1. Pt2Pd3Ni3 in Pmmm, #47: vdW-DF-cx magnetic moment per atom 0.43 Bohr magnetons per atom
2. Ga4PAs3 in Amm2: PBEsol atomic volume 22.0 Å^3/atom